DFT results

## Ag2Cu4Al intermetallic (space group R3m, No. 160), (11-20) surface plane, 6.8 Å slab
GGA-PBEsol results
surface energy per unit area: 1.3 J m-2

## AsB5P2Sb2 (space group R3m, No. 160), (11-20) surface plane, 3.4 Å slab
r²SCAN results
surface energy per unit area: 0.9 J m-2

## Ru4IrNiAl4 (space group P4mm), (110) surface, 4.1 Å film
r²SCAN results
surface energy per unit area: 2.4 J m-2

## Au3In4Sb2 (space group Immm), (010) surface, 7.0 Å film
HSE results
remark: doubtful: it includes the strain energy of another functional's geometry
surface energy per unit area: 0.5 J m-2

## VPdAu intermetallic (space group I4mm, No. 107), (110) surface plane, 3.9 Å slab
HSEsol results
remark: doubtful: it includes the strain energy of another functional's geometry
surface energy per unit area: 1.5 J m-2

## SrMg2Y (space group P4/mmm), (110) surface, 11.1 Å film
MACE-MPA-0 (machine-learned potential) results
surface energy per unit area: 0.6 J m-2

## phi-AgIn2 (space group I4/mcm), (100) surface, 10.2 Å film
GGA-PBEsol results
surface energy per unit area: 0.8 J m-2

## ZnO (zinc oxide) (space group I4/m, No. 87), (110) surface plane, 11.6 Å slab
GGA-PBEsol results
surface energy per unit area: 0.5 J m-2

## PdCu3Ga3 intermetallic (space group P6_3/m, No. 176), (0001) surface plane, 4.2 Å slab
r²SCAN results
surface energy per unit area: 1.0 J m-2

## Nb8Ge (niobium germanide) (space group Fmmm, No. 69), (100) surface plane, 9.2 Å slab
HISS results
remark: doubtful: it includes the strain energy of another functional's geometry
surface energy per unit area: 2.3 J m-2

## Pd4Au3 intermetallic (space group Immm, No. 71), (110) surface plane, 11.4 Å slab
EAM (force field) results
surface energy per unit area: 1.2 J m-2

## Sc3BiTe2 (scandium bismuth telluride) (space group Immm, No. 71), (001) surface plane, 18.6 Å slab
HSE12s results
remark: doubtful: it includes the strain energy of another functional's geometry
surface energy per unit area: 0.7 J m-2

## La6S2SeTe3 (space group C2/m, No. 12), (010) surface plane, 6.4 Å slab
GGA-PBEsol results
surface energy per unit area: 0.9 J m-2

## ScZnSn intermetallic (space group Pnma, No. 62), (010) surface plane, 8.6 Å slab
GGA-PBEsol results
surface energy per unit area: 1.1 J m-2

## Ba2GeO2Te2 (space group P2_1/m, No. 11), (010) surface plane, 6.4 Å slab
PET-OMAD-S (machine-learned potential) results
surface energy per unit area: 0.2 J m-2

## Pb6STe5 (space group P-3m1, No. 164), (10-10) surface plane, 7.8 Å slab
HSE results
surface energy per unit area: 0.3 J m-2

## LaOS (space group Cmce, No. 64), (110) surface plane, 5.4 Å slab
r²SCAN results
surface energy per unit area: 1.0 J m-2

## CuZnTe2 (space group P3m1), (11-20) surface, 4.1 Å film
HSEsol results
remark: doubtful: it includes the strain energy of another functional's geometry
surface energy per unit area: 0.3 J m-2

## Cr2RhN (chromium rhodium nitride) (space group R3m, No. 160), (11-20) surface plane, 8.0 Å slab
r2SCAN+rVV10 results
surface energy per unit area: 3.1 J m-2

## CsAuTeSe2 (space group C2/c), (001) surface, 7.3 Å film
PET-OMat-S (machine-learned potential) results
surface energy per unit area: 0.1 J m-2

## RuRh2Pd intermetallic (space group R-3m, No. 166), (11-20) surface plane, 6.7 Å slab
r2SCAN+SOC results
surface energy per unit area: 2.5 J m-2

## TaNbMo2 intermetallic (space group P4/mmm, No. 123), (110) surface plane, 6.8 Å slab
GGA-PBEsol results
surface energy per unit area: 3.0 J m-2

## STeW (space group F-43m, No. 216), (001) surface plane, 15.2 Å slab
PET-OMAD-S (machine-learned potential) results
surface energy per unit area: 0.6 J m-2

## Cd5S3Se2 (space group Immm, No. 71), (100) surface plane, 7.7 Å slab
r²SCAN results
surface energy per unit area: 0.6 J m-2

## La3FeAl3Si2 (lanthanum iron aluminum silicide) (space group P-62m, No. 189), (10-10) surface plane, 6.1 Å slab
GGA-PBEsol results
surface energy per unit area: 1.2 J m-2

## Ti3TaAl2C2 (space group P3m1), (11-20) surface, 6.1 Å film
PET-OMat-S (machine-learned potential) results
surface energy per unit area: 2.4 J m-2

## Ag2CaGeSi (space group I4mm, No. 107), (100) surface plane, 6.4 Å slab
LDA results
remark: doubtful: it includes the strain energy of another functional's geometry
surface energy per unit area: 1.2 J m-2

## FrLuS2 (francium lutetium sulfide) (space group P6_3/mmc, No. 194), (11-20) surface plane, 6.0 Å slab
GGA-PBEsol results
surface energy per unit area: 0.6 J m-2

## SrCoRuGe2 (strontium cobalt ruthenium germanide) (space group I-4m2, No. 119), (100) surface plane, 4.1 Å slab
r2SCAN+rVV10 results
surface energy per unit area: 1.5 J m-2

## PbSnPo2 (space group R-3m), (11-20) surface, 9.2 Å film
GGA-PBEsol results
surface energy per unit area: 0.3 J m-2

## HgZnSe2 (mercury zinc selenide) (space group Cm, No. 8), (010) surface plane, 10.3 Å slab
Stillinger-Weber (force field) results
surface energy per unit area: 0.7 J m-2

## YIrPtSi2 (space group P4/nmm), (100) surface, 8.2 Å film
r2SCAN+D3(BJ)-ATM results
remark: doubtful: it includes the strain energy of another functional's geometry
surface energy per unit area: 2.1 J m-2